First-principles data

formula; space group; case; theory; remark; result
tetragonal zirconium tantalum silicide (Zr5TaSi4); P4/m; neutral H interstitial (H_i), 30 atoms per supercell, pure elements as reference; mBEEF; doubtful: it includes the strain energy of another functional's geometry; defect formation energy -0.81 eV
MgGa5; C2/m; (110) surface, 14.7 Å film; r2SCAN meta-GGA; -; work function 4.30 eV
tetragonal nickel indium nitride (Ni6In2N); P4/mmm; neutral vacancy on the Ni sublattice (V_Ni) (12-fold site), 36 atoms per supercell, pure elements as reference; HSE06 hybrid DFT; doubtful: it includes the strain energy of another functional's geometry; defect formation energy 0.67 eV
tetragonal intermetallic CaNb2Ru3; P4/mmm; -; HSE12s; -; calculated band gap 0.00 eV
tetragonal Ba2In2O5 (barium indate); P4/mmm; substitutional Ge impurity at the In site (Ge_In), 25% Ge-doped; DSH; -; calculated gap between filled and empty levels 0.000 eV
tetragonal KHI2; I4/mcm; -; DFT-LDA; -; "hole mass (harmonic mean over directions) 0.632 m_e; shear modulus (Hill average) 6.73 GPa; Young's modulus (Hill average) 17.76 GPa; elastic constant C11 33.32 GPa; elastic constant C12 17.24 GPa"
tetragonal intermetallic MgY2Cu2; P4/mbm; substitutional Lu impurity at the Y site (Lu_Y), 6.25% Lu-doped; r2SCAN meta-GGA; -; density of states within about 0.4 eV of the Fermi level 0.845 states/eV per atom
Ti2Co2Al; P4/mbm; (100) surface, 6.8 Å film; DFT-LDA; -; work function 4.09 eV
HgZn4Te5; Cm, #8; boron incorporated on the zinc sublattice (site 2 of 4), 1 in 12; HSE06 hybrid DFT; doubtful: a missing or small moment may come from starting with too little spin, or none; "net spin moment of the cell 0.000 μB; largest spin moment on one atom 0.000 μB"
monoclinic ordered Sn0.5Ge0.5; Cm; substitutional P impurity at the Ge site (P_Ge) (next to 2 Ge and 2 Sn), 1 out of 18; r2SCAN+SOC; doubtful: it includes the strain energy of another functional's geometry; substitution energy 0.41 eV
tetragonal intermetallic Cu14ZnIn; P4/mmm; neutral vacancy on the Cu sublattice (V_Cu) (site 5 of 5), calculated in a cell of 32 atoms; HISS; -; density of states within about 0.4 eV of the Fermi level 0.217 states/eV per atom
Ca5Ag2Al; Fmmm; -; rev-vdW-DF2; -; density of states within about 0.4 eV of the Fermi level 0.671 states/eV per atom
orthorhombic yttrium palladium sulfide (Y7Pd2S2); Imm2; (0 1 0) surface, slab thickness = 7.4 Å; HSE06 hybrid DFT; -; density of states within about 0.2 eV of the Fermi level 0.943 states/eV per atom
orthorhombic cobalt magnesium aluminum silicide (Co6Mg3AlSi2); Immm; -; HSE06 hybrid DFT; -; "density of states within about 0.4 eV of the Fermi level 0.138 states/eV per atom; shear modulus (Hill average) 132.9 GPa; Young's modulus (Hill average) 319.4 GPa; highest zone-centre vibration of the computed cell 421.6 cm⁻¹; Poisson's ratio (Hill average) 0.202; longitudinal speed of sound in a polycrystal 7.558 km/s"
orthorhombic intermetallic CaYPt2; Amm2; (0 1 0) surface, slab thickness = 9.6 Å; optB88-vdW; doubtful: it includes the strain energy of another functional's geometry; surface energy 1.50 J/m2
triclinic ordered FeSi4As1.5P2.5; P1; -; PBEsol+U; -; volume 16.5 Å³/atom